Calculated properties

## In<sub>2</sub>Al<sub>5</sub>As<sub>4</sub>P<sub>3</sub> (R3m), at p = 2 GPa
HSE06 hybrid DFT results
calculated smallest direct gap: 1.994 eV